Calculated properties

Task: estimate the rev-vdW-DF2 result for AlF3 adsorbed on bare Cu(111) (coverage 1.14 per nm², intact).
Answer: minimum Al-Cu distance between adsorbate Al and surface Cu 2.60 angstrom